Simulation summary

At the PBEsol+SOC level, Mn2Pd3 (I4/mmm, No. 139) (remark: not the ground state) shows a density of states within about 0.2 eV of the Fermi level of 0.478 states/eV per atom, a largest spin moment on one atom of 3.896 μB and a largest orbital moment on one atom, in size of 0.030 μB. In the lab, Mn2Pd3 (phase not stated) shows an ordered moment of 4.1 μB (for Mn, neutron diffraction).
According to HSE06, CrIr2Rh (I4/mmm) has a density of states within about 0.2 eV of the Fermi level of 0.777 states/eV per atom, a spin polarisation near the Fermi level of 0.27 % and a largest spin moment on one atom of 2.977 μB.